When the barium lutetium vanadium oxide Ba2LuVO6 in Fm-3m is calculated with DFT (PBEsol) (remark: doubtful: two programs disagree under PBEsol), the directional harmonic mean hole mass ⟨1/m_h*⟩⁻¹ is 2.757 m₀.
We ran MGGAC on Ga6Se5S in P3m1 and found that its directional harmonic mean hole mass ⟨1/m_h*⟩⁻¹ is 0.449 m₀.
We ran BLYP on Ca2C4N4Se3S in P1 and found that its directional harmonic mean hole mass ⟨1/m_h*⟩⁻¹ is 2.748 m₀.
We ran DFT-LDA on the tin cadmium zinc telluride SnCd2Zn2Te5 in R3m and found that its directional harmonic mean hole mass ⟨1/m_h*⟩⁻¹ is 0.452 m₀.
We ran DFT (PBEsol) on the strontium calcium bismuth sulfide Sr2Ca2Bi2S in I4/mmm and found that its directional harmonic mean hole mass ⟨1/m_h*⟩⁻¹ is 0.185 m₀, its Hill-averaged shear modulus G_H is 25.19 GPa, its polycrystalline Young's modulus (Hill) is 61.86 GPa, its elastic stiffness c11 is 91.41 GPa and its elastic stiffness c12 is 9.58 GPa.
We ran mBEEF on the lutetium aluminum tantalum oxide LuAlTa2O8 in Cmmm and found that its directional harmonic mean hole mass ⟨1/m_h*⟩⁻¹ is 2.807 m₀.
When the magnesium indium aluminum sulfide Mg3InAlS6 in R3m is calculated with AK13, the directional harmonic mean hole mass ⟨1/m_h*⟩⁻¹ is 1.154 m₀.
We ran r2SCAN+D3(BJ) on Zn2SnSe2S2 in C2 and found that its directional harmonic mean hole mass ⟨1/m_h*⟩⁻¹ is 0.391 m₀ and its alloy formation enthalpy from the I-42m parent compounds Zn2SnSe4 and Zn2SnS4 is 3.863 meV/atom.
When the cesium cadmium thallium fluoride CsCdTlF4 in I4mm is calculated with r2SCAN meta-GGA, the directional harmonic mean hole mass ⟨1/m_h*⟩⁻¹ is 2.007 m₀.
We ran r2SCAN meta-GGA on Nb2S5 in C2/c and found that its directional harmonic mean hole mass ⟨1/m_h*⟩⁻¹ is 0.577 m₀.
We ran DFT-LDA on the rubidium lanthanum selenide RbLaSe2 in P-3m1 and found that its directional harmonic mean hole mass ⟨1/m_h*⟩⁻¹ is 0.623 m₀.
When the sodium indium lead oxide NaInPbO4 in I-4 is calculated with DFT (PBEsol), the directional harmonic mean hole mass ⟨1/m_h*⟩⁻¹ is 1.157 m₀, the Hill-averaged shear modulus G_H is 8.70 GPa, the polycrystalline Young's modulus (Hill) is 23.86 GPa, the elastic stiffness c11 is 45.72 GPa and the elastic stiffness c12 is 31.57 GPa.
We ran r2SCAN+D3(BJ)-ATM on the rubidium silver iodide Rb3Ag2I5 in Immm and found that its directional harmonic mean hole mass ⟨1/m_h*⟩⁻¹ is 0.869 m₀.
We ran MVS on the calcium magnesium potassium iodide CaMgK2I6 in Pm (remark: doubtful) and found that its directional harmonic mean hole mass ⟨1/m_h*⟩⁻¹ is 1.329 m₀.
When Cd2MgSeTe2 in Imm2 is calculated with DFT (PBEsol), the directional harmonic mean hole mass ⟨1/m_h*⟩⁻¹ is 0.229 m₀, the Hill-averaged shear modulus G_H is 13.90 GPa, the polycrystalline Young's modulus (Hill) is 37.63 GPa, the Poisson's ratio ν_H in the Hill approximation is 0.354 and the polycrystalline longitudinal sound velocity is 3.466 km s⁻¹.
We ran r2SCAN meta-GGA on CsBrF2 in R-3m and found that its directional harmonic mean hole mass ⟨1/m_h*⟩⁻¹ is 2.533 m₀.